Calculated properties

Formula; Symmetry; System; Method; Remark; Result
3C-SiC; F-43m, #216; Au_Si defect, in its lowest form at each charge; r2SCAN; "the spin is unsure; not checked against measurements"; "acceptor level (−/0) above E_v 1.36 eV; pressure coefficient of the (0/-1) charge transition level with respect to the valence band edge 3 meV/GPa; pressure coefficient of the depth of the (0/-1) charge transition level below the conduction band edge -6 meV/GPa"
m-HfO2; -; N_O-N_O pair, in its lowest form at each charge; r2SCAN; not checked against measurements; "transition level (3+/4+) above E_v 0.65 eV; pressure coefficient of the (+4/+3) charge transition level with respect to the valence band edge -20 meV/GPa; pressure coefficient of the depth of the (+4/+3) charge transition level below the conduction band edge 26 meV/GPa"